tetragonal RbRh2Te2 [I4/mmm] by r2SCAN+rVV10 -> formation energy -0.52 eV per atom
trigonal RbB2O3F [P-3] by r2SCAN meta-GGA -> formation energy -2.69 eV per atom
tetragonal LiMn2FeO4 [I-4] by r2SCAN meta-GGA -> formation energy -1.93 eV per atom
hexagonal KZnP [P6_3/mmc] by r2SCAN meta-GGA -> formation energy -0.59 eV per atom
hexagonal NaBeAs [P-6m2] by r2SCAN+rVV10 -> formation energy -0.50 eV per atom
monoclinic Fr2MgSnTe4 [C2/c] by r2SCAN+rVV10 -> formation energy -0.90 eV per atom
W2Co3Be [Cmcm] by r2SCAN meta-GGA -> formation energy -0.03 eV per atom
monoclinic NaCu6As3 [Cm] by r2SCAN meta-GGA -> formation energy -0.11 eV per atom
cubic K2TcBr6 [Fm-3m] by r2SCAN+rVV10 -> formation energy -1.27 eV per atom
Mo2Ni3Ga2B2 [Cmmm] by DFT (PBE) -> formation energy -0.35 eV per atom
tetragonal TaNiOs2 [P4/mmm] by r2SCAN meta-GGA -> formation energy -0.22 eV per atom
rhombohedral CdSeO3 [R3c] by r2SCAN meta-GGA -> formation energy -1.05 eV per atom [measured: CdSeO3 (phase not stated): formation enthalpy = -137.5 kcal/mol (298 K)]
Mn2O3 [Ibca] by r2SCAN+U -> formation energy -2.01 eV per atom [measured: Mn2O3 (phase not stated): formation enthalpy = -971 kJ/mol (298 K)]
orthorhombic YSbTe [Pnma] by r2SCAN meta-GGA -> formation energy -1.25 eV per atom
monoclinic (H3O)KSO4 [Cc] by r2SCAN+rVV10 -> formation energy -1.47 eV per atom
trigonal CaCd2As2 [P-3m1] by DFT (PBE) -> formation energy -0.60 eV per atom
CsScSb2 [P-6m2] by r2SCAN meta-GGA -> formation energy -0.73 eV per atom
orthorhombic ScMn2Ga [Pmmn] by r2SCAN meta-GGA -> formation energy -0.22 eV per atom
rhombohedral Re6Co6Be [R-3m] by r2SCAN meta-GGA -> formation energy 0.01 eV per atom
Be6C2N [I4/mmm] by r2SCAN meta-GGA -> formation energy -0.18 eV per atom
Mg2FeRh3S8 [R3m] by r2SCAN meta-GGA -> formation energy -0.84 eV per atom
hexagonal LiBeSb [P6_3mc] by r2SCAN+rVV10 -> formation energy -0.33 eV per atom
monoclinic CuB6S3 [C2/m] by DFT (PBE) -> formation energy -0.16 eV per atom
hexagonal MnRhGa [P6_3/mmc] by r2SCAN meta-GGA -> formation energy -0.54 eV per atom